Computed values

According to PET-MAD-S 1.6+D3(BJ) (machine-learned potential), trigonal AlGaYN3 (P3m1) has a shear modulus (Hill average) of 96.91 GPa, a Young's modulus (Hill average) of 252.9 GPa, an elastic constant C11 of 400.4 GPa, an elastic constant C12 of 167.0 GPa, an elastic constant C13 of 83.86 GPa and an elastic constant C33 of 472.0 GPa.